At the G0W0@r²SCAN on r²SCAN+rVV10 geometries level, polar orthorhombic (Pca21) HfO2 ((001) film, biaxial in-plane strain of -3%) (remark: not checked against measurements) shows a calculated bandgap of 6.49 eV.

According to CCSD(T)//ωB97X-D3(BJ), the gas-phase ion-pair formation e⁻ + AuMe(N2) → AuMe⁻ + N2⁺ + e⁻ (remark: not checked against measurements) has a thermochemical threshold at 0 K of 15.50 eV.

At the r²SCAN-D4/SMD//B3LYP-D4 level, the aqueous cleavage of the B-O bond of B(OH)2-OB(OH)2 (a cluster model of B2O3) by acid hydrolysis with H3O⁺ (3 further explicit waters, etchant at 1 mol/L, associative path) (remark: this method missed its lab check; the change with temperature is unreliable; probably too high, as the hydronium must stay beside the bond) shows a log10 of the reaction rate per bond in 1/s from the Eyring equation at 80 °C with 1 M etchant of 2.5 and a log10 of the reaction rate per bond in 1/s from the Eyring equation at 160 °C with 1 M etchant of 2.6.

According to harmonic transition-state theory on optB88-vdW//rev-vdW-DF2, the decomposition of adsorbed cyclo[CH2CH2CHCHCH] to adsorbed cyclopentadiene and adsorbed H on Ru(10-11) (remark: the same calculation in rev-vdW-DF2 missed its lab check on barriers) has a base-10 logarithm of the forward reaction rate constant in s⁻¹ at 200 °C of 12.5, a base-10 logarithm of the forward reaction rate constant in s⁻¹ at 300 °C of 12.6, a base-10 logarithm of the forward reaction rate constant in s⁻¹ at 400 °C of 12.7 and a log₁₀(k_−1/s⁻¹), reverse step, per site with θ = 1 for each reacting adsorbate, T = 300 °C of 7.1.

According to CCSD(T)//ωB97X-D3(BJ), dissociative electron attachment to gas-phase AlH2(NH2) producing AlH2⁻ and NH2 (remark: not checked against measurements) has a thermochemical threshold at 0 K of 3.56 eV.

At the ωB97M-V//r²SCAN+rVV10 level, the reaction O-H* + HfCl4 → O-HfCl3* + HCl on a-Si2N2O with NH2, OH and NH surface densities of 1.7, 3.4 and 3.4 nm⁻² (slab cell with a surface area of 1.18 nm²) (remark: r2SCAN+rVV10 missed its lab check on barriers; includes a surface proton's move; its edge-sharing tetrahedra may be unusually reactive; one patch of a glass that a learned potential made; the saddle may be that of another motion; the slab has a lower form) shows an activation barrier from the adsorbed state of 1.02 eV.

At the r²SCAN-D4//ωB97X-D3(BJ) level, the gas-phase dissociative ionization e⁻ + Hf(SiMe3)(OMe)3 → Hf(SiMe3)(OMe)2⁺ + OCH3 + 2 e⁻ (remark: not checked against measurements) shows a thermochemical threshold at 0 K of 10.90 eV.

At the LAK on r²SCAN geometries level, an O atom (bonded to 1 In and 2 Zn at 1.93 to 2.09 Å) in amorphous 5:1:6 indium-gallium-zinc oxide (sample 3, generated by quenching, no defect introduced) (remark: such values missed their lab check; a learned potential made the glass) shows a ¹⁷O NMR quadrupolar coupling parameter C_Q of -4.76 MHz.

At the DFT (r2SCAN) level, wurtzite-structure AlN containing 4.17 at.% zinc and 4.17 at.% tin relative to total cations (zero external stress, random alloy modelled by one Al44Zn2Sn2N48 SQS, no domain walls) (remark: not checked against measurements) shows a piezoelectric tensor element e33 of 1.44 C m⁻², a piezoelectric tensor element e31 of -0.58 C m⁻², a piezoelectric tensor element e15 of -0.32 C m⁻² and an e31,f piezoelectric coefficient of a substrate-clamped film of -0.98 C m⁻².

At the r²SCAN-D4//ωB97X-D3(BJ) level, the CClBr2 + H⁻ channel of DEA to gaseous CHClBr2 (remark: not checked against measurements) shows a thermochemical threshold at 0 K of 3.03 eV.

According to LAK on r²SCAN geometries, an O atom (bonded to 3 In and 1 Ga; 3.09 Å from the defect) at an O vacancy (charge +2; the missing O was bonded to 1 In and 2 Ga; nearest metals Ga at 2.4 Å, Zn at 2.7 Å, Ga at 2.7 Å, In at 2.8 Å and Zn at 2.8 Å) in amorphous InGaZnO4 quenched at 3 K/ps (remark: such values missed their lab check; a learned potential made the glass) has a ¹⁷O NMR quadrupolar coupling parameter C_Q of -3.43 MHz.

According to a collision-limit estimate on PBE0-D3(BJ), the gas-phase reaction BMe2(SiH3) → BMe2 + SiH3 (remark: not checked against measurements) has an upper bound on log10(k∞/s⁻¹) at 200 °C of -19.4, an upper bound on log10(k∞/s⁻¹) at 300 °C of -12.9 and an upper bound on log10(k∞/s⁻¹) at 400 °C of -8.4.

At the RPA+rSE@PBEsol//r²SCAN+rVV10 level, NH3 adsorbed on Si(100)-(2×1), with one Br on each dimer atom (coverage 0.85 per nm², intact) (remark: not checked against measurements) shows an E_ads (negative for stable adsorption) of -0.20 eV.

According to transition-state theory on r²SCAN+rVV10, the reaction O-H* + Ru(tmm)(CO)3 → O-Ru(CO)3(tmm·H)* (Ru(tmm)(CO)3 = tricarbonyl(trimethylenemethane)ruthenium) at a full inhibitor layer of acetic acid (bound by AcOH + OH* → C2H3O2* + H2O; 3.4 per nm²) on amorphous SiO2 with 4.1 OH/nm² (in-plane cell area 1.45 nm², pressure of the gas 10 Pa) (remark: not checked against measurements; an unconfirmed saddle; one patch of a glass that a learned potential made; the slab has a lower form; with estimated vibrations) has a log10 of the pre-exponential factor for the reaction from the adsorbed state in s⁻¹ at 250 °C of 11.9 and a common logarithm of the forward reaction rate coefficient (per second, from the adsorbed state) at 250 °C of -4.9.

At the r²SCAN+rVV10 level, a surface Mo atom (bonded to 10 Mo, and to C and O of the adsorbate; level with the adsorbate-free surface's top heavy atom; one of 3 alike) beside the adsorbed product of the step CoCp(CO)2 → Co(C5H5)(CO)* + CO* on clean Mo(110) surface (adsorption density 0.89 nm⁻²) (remark: the product may have lower forms) shows a smallest bond length d(Mo–Mo) of 2.63 Å, a longest Mo–Mo bond of 3.19 Å, a surface–adsorbate Mo–C bond length of 2.32 Å and a surface–adsorbate Mo–O bond length of 2.35 Å.

According to RPBE//rev-vdW-DF2, the reaction Mo((CH3)3CN)* → Mo(CH3C(CH2)(CH3)N)* + H* on Si-terminated hexagonal MoSi2(10-11) has a forward activation barrier from the adsorbed reactant of 2.01 eV.

According to a collision-limit estimate on CCSD(T)//PBE0-D3(BJ), the gas-phase reaction RuO2 → RuO + O (remark: not checked against measurements; spin-orbit coupling is treated only roughly; a large T1 diagnostic) has an upper bound on log10(k∞/s⁻¹) at 200 °C of -41.7, an upper bound on log10(k∞/s⁻¹) at 300 °C of -31.4 and an upper bound on log10(k∞/s⁻¹) at 400 °C of -24.2.

At the ωB97M-V without VV10//ωB97X-D3(BJ) level, gaseous LaI2(OH) (name: hydroxodiiodolanthanum) (remark: not checked against measurements) shows a mean electronic polarisability at zero frequency of 18.3 Å³.

At the r²SCAN with HSE06 band edges + a polaron self-interaction correction level, Al_Ge in rutile germanium dioxide (P42/mnm) (remark: this method missed its lab check on levels) shows a ZPL of the conduction-band-to-defect transition (initial charge state 0) of 3.07 eV, a reorganisation energy λ for electron capture by a centre of charge 0 of 1.03 eV, a ⟨ħω⟩ (e⁻ capture, initial q = 0) of 67 meV, a lower limit on the Huang–Rhys factor for electron capture by a center of charge 0 of 15.3, a classical NMP barrier (e⁻ capture, initial charge state 0) of 1.01 eV and an emission linewidth at room temperature for electron capture by the 0 charge state of 0.67 eV.

According to ωB97X-D3(BJ), gaseous WO2H(OiPr)⁻ (doublet, anion of: hydrido(isopropoxo)dioxotungsten) has a ZPE of 3.006 eV.

According to r²SCAN+rVV10, the Mo monomer on Cu(100) with a quarter of the first-layer atoms replaced by Al (remark: the added element's arrangement is assumed) has a minimum adatom–Cu distance in the ground-state adsorption geometry of 2.58 Å, a vertical adatom height in the most favourable adsorption site, referenced to the clean surface's outermost atom of 1.85 Å, an atoms-in-molecules (AIM) charge at the lowest-energy site of 0.11 e and an adatom local spin magnetic moment, magnitude, by Hirshfeld analysis at the energetically most favourable site of 3.91 Bohr magnetons.

At the LAK on r²SCAN geometries level, an O atom (bonded to 1 In and 3 Zn; 3.57 Å from the defect) at interstitial H (charge +1; as a hydroxyl; nearest metals Zn at 2.4 Å, In at 2.5 Å, Zn at 2.6 Å, In at 2.6 Å and In at 2.7 Å) in amorphous In-Zn oxide (In:Zn = 1:1) (remark: such values missed their lab check; a learned potential made the glass) shows a ¹⁷O NMR quadrupolar coupling parameter C_Q of 2.93 MHz.

According to ωB97X-D3(BJ), the post-reactive complex for SiCl4 + Al(C2H5)3 → SiCl3CH2CH3 + Al(C2H5)2Cl (ligand exchange, gas phase) (singlet state) has a r(Si–Cl) of the scissile bond of 3.76 Å, a Mayer bond index of the Si-Cl bond that the reaction cleaves of 0.02, a r(Al–C) of the scissile bond of 4.47 Å, a Mayer bond index of the Al-C bond that the reaction cleaves of 0.00, a Si-C internuclear distance for the bond formed in going from reactants to products of 1.84 Å and a Si–C Mayer BO (bond made in the reaction) of 1.16.

According to DFT (r2SCAN), titanium at the coincidence-lattice interface between the (110) face of Mo and the (001) face of TiN (substituting on the most open Mo site, one solute atom per 0.84 nm², matched at 12:10 surface cells, rotated by 26.2°, TiN strained by -1.9% and -4.1%) (remark: not checked against measurements; an idealized interface, with no sites tried inside the TiN) has a segregation energy from substitutional solution in bulk molybdenum (negative when the solute is bound) of 0.00 eV.